Within VASP (PBEsol with hybrid band edges), a crystal of WS$_2$ with niobium doping of 10^20.55 per cm³, thermally annealed at 425 °C following 1100 °C growth at anion share 0.95 under hydrogen at 10^−3.5 bar (remark: hydrogen from H2 or its compound with the anion, whichever gives it the lower chemical potential) is found to have a log₁₀ of the valence-band hole concentration in cm⁻³ of 20.55, an acceptor ionization energy E$_A$ of 0.186 eV and a chemical-potential supersaturation of 0.0211 eV.
CuGaSe2 with 10% CuInSe2, doped with 10^15.7 cm⁻³ Zn, grown at 550 °C with anion share 1 and copper share 0.8 and 10^0 bar of hydrogen, annealed at 350 °C was studied in VASP (PBEsol with hybrid band edges), where its log₁₀ of the valence-band hole concentration in cm⁻³ equals 17.89, its log₁₀ of the concentration of compensating charges in cm⁻³ equals 19.94 and its chemical-potential supersaturation equals -1.00 eV.